Simulation summary

According to harmonic transition-state theory on optB88-vdW//rev-vdW-DF2, the surface reaction Al(CH3CH(CH2)CH3)Br(ads) → AlBr(ads) + CH3CH(CH2)CH3(ads) on Al-terminated γ-TiAl(110) (remark: the same calculation in rev-vdW-DF2 missed its lab check on barriers) has a log10 of the forward rate constant in s⁻¹ (200 °C) of 7.8, a log10 of the forward rate constant in s⁻¹ (300 °C) of 8.6, a log10 of the forward rate constant in s⁻¹ (400 °C) of 9.1 and a log10 of the backward rate constant in s⁻¹ (300 °C, per site at unit coverages) of 11.4. At the r2SCAN+rVV10//rev-vdW-DF2 level, the reaction cyclo[CH2CH2CH2CH2CH]* → cyclo[CH2CH2CH2CHCH]* + H* on Al-terminated Al3Ti(110) (remark: the same calculation in rev-vdW-DF2 missed its lab check) shows an activation barrier from the adsorbed reactant of 1.07 eV.